Calculated properties

Compound; Space group; Functional; Average imaginary part of the interband relative permittivity (800–2500 nm)
Y6HfS8; Fm-3m; DFT-r2SCAN; 14
As2 Ca1 Rh2; I4/mmm, tetragonal; DFT-r2SCAN; 31
Ca1 In1 La2 N1; P4/mmm, tetragonal; r2SCAN+rVV10; 17
Ge3 La2 Rh4; Cmce, orthorhombic; DFT-r2SCAN; 39